Simulation summary

At the rev-vdW-DF2 level, the reaction SiHI3* → SiHI2* + I* on Si-terminated hexagonal MoSi2(10-11) (remark: the saddle is mainly another motion than the bond's breaking; further bonds break past the saddle) shows a silicon-iodine distance in the activated complex (bond being broken) of 2.49 Å, a magnitude of the imaginary frequency at the transition state in the rigid-slab approximation of 153 cm^-1, a net Bader charge on the adsorbate in the activated complex of -0.13 e and a ΔZPE‡ (forward) of -0.07 eV.

At the rev-vdW-DF2 level, the reaction SiI2* → SiI* + I* on Si-terminated C54-TiSi2(111) shows a silicon-iodine distance in the activated complex (bond being broken) of 3.45 Å, a magnitude of the imaginary frequency at the transition state in the rigid-slab approximation of 56 cm^-1, a net Bader charge on the adsorbate in the activated complex of -0.52 e and a ΔZPE‡ (forward) of -0.01 eV.

According to rev-vdW-DF2, the reaction cyclo[CH(SiI3)CHCHCHCH]* → cyclo[CH(SiI2)CHCHCHCH]* + I* on Si-terminated NiSi2(111) has a silicon-iodine distance in the activated complex (bond being broken) of 3.22 Å, a magnitude of the imaginary frequency at the transition state in the rigid-slab approximation of 24 cm^-1, a net Bader charge on the adsorbate in the activated complex of -1.34 e and a ΔZPE‡ (forward) of -0.04 eV.